First-principles data

SnHf₂S₂Se₄ [P3m1], +2% axial strain in the [112̄0] direction by HSE06+D3(BJ) => volume 23.4 Å³/atom
CoSrO₆Br [P312] by PBEsol => volume 12.4 Å³/atom